Computed values

K₂NaCdBr₅ (space group Cmc2₁); r2SCAN+rVV10; energy separation between the two highest valence bands 0.00 eV
C5H9NO2 (space group P212121); r2SCAN+rVV10; energy separation between the two highest valence bands 0.00 eV
Pb₃ZrF₁₀ (space group Cmcm); r²SCAN; energy separation between the two highest valence bands 0.00 eV
Ca3SnI8 (space group R-3m); r2SCAN+rVV10; energy separation between the two highest valence bands 0.79 eV
C19H13N (space group P-1); r2SCAN+rVV10; energy separation between the two highest valence bands 0.00 eV
PtGaTaO₆ (space group P4₂nm); r²SCAN; energy separation between the two highest valence bands 0.00 eV
Tm5(BO3)2F9 (space group C2/c); r²SCAN; energy separation between the two highest valence bands 0.00 eV
yttrium metaborate (space group Ibam); r²SCAN; energy separation between the two highest valence bands 0.24 eV